First-principles data

Calculations on Pd5Bi2 (Cccm) with r2SCAN yield a cell volume per atom of 18.1 Å³ per atom.